Computed values

Ga3NP2 (space group Imm2, no. 44); PBEsol; Voigt–Reuss–Hill shear modulus 62.61 GPa; isotropic Young's modulus in the Voigt–Reuss–Hill (VRH) scheme 156.7 GPa; VRH Poisson's ratio 0.251; Vickers hardness (empirical model) 9.455 GPa; polycrystalline longitudinal sound velocity 6.327 km s⁻¹
LaTi2NiPd (space group I4mm); LDA; DOS near EF (about ±0.2 eV) 0.922 states/eV per atom
NaCaP (space group F-43m, no. 216); r²SCAN; calculated density 2.020 g/cm3; avg. NN distance rNN 2.928 Å; lattice constant a 6.762 Å; average of the 8 shortest interatomic distances from the P site 2.928 Å
Ba2ScAsS5O (space group I4mm, no. 107); r²SCAN; DOS near EF (about ±0.4 eV) 0.423 states/eV per atom
Al3P2As (space group Imm2, no. 44), at 1 GPa; HSE06; calculated E_gap 2.14 eV
KBaBO3 (space group C2/m, no. 12); OFR2 (remark: doubtful); hole eff. mass (directional harmonic avg.) 3.676 m_0
SnPtO4 (space group P2/m); PBEsol (remark: without LO-TO splitting); top zone-centre optical mode 754 cm⁻¹
TaMoS3Se (space group P3m1); rVV10 (remark: without LO-TO splitting); top zone-centre optical mode 422 cm⁻¹
FeRuSi8 (space group Cmmm, no. 65); SevenNet-0 (machine-learned potential); heat of formation -0.28 eV/atom
Cs2BaCaZnSe4 (space group Cm); HSE06 (remark: doubtful: it includes the strain energy of another functional's geometry); E_mix (ref. Cs2BaZn2Se4 and Cs2BaCa2Se4, both C2/m) 6.546 meV atom⁻¹
AlB3N3As (space group R3m, no. 160); r²SCAN; DOS near EF (about ±0.2 eV) 0.100 states/eV per atom
LiScSe2 (space group R-3m, no. 166); PBEsol; long-wavelength index of refraction (isotropic average) 2.925
ScWO4 (space group Cmmm, no. 65); MACE-MPA-0 (machine-learned potential) (remark: doubtful: it relaxed to a cell whose proportions differ from the given one's by over 8%; without LO-TO splitting); top zone-centre optical mode 731 cm⁻¹
MnAu5 (space group P-62m), at 6 GPa; MACE-MPA-0 (machine-learned potential); lowest ω_opt(Γ) (< 0 if imaginary) 52.17 cm⁻¹
La6Al3ZnCd2 (space group Cmmm); PET-MAD-S 1.6 (machine-learned potential); atomic volume 28.3 Å³ per atom
ScIn2GaN4 (space group C2/m), +3% biaxial strain in the (010) plane; PBEsol (remark: doubtful); average ε∞ 10.55; long-wavelength index of refraction (isotropic average) 3.247